Task: estimate the r²SCAN+rVV10 result for Cl-passivated Ge(111), one Cl per top Ge, with 2.4 nm⁻² O added by adsorption (cell area 1.25 nm²) (remark: a rebuilt layer, which a real surface needn't reach; from a provisional projection).
Answer: mean O-Ge ICOHP (added O bonded to 2 Ge, with at least one of those over 0.6 Å above it) -6.71 eV and mean O-Ge bond order ICOBI (added O bonded to 2 Ge, with at least one of those over 0.6 Å above it) 0.70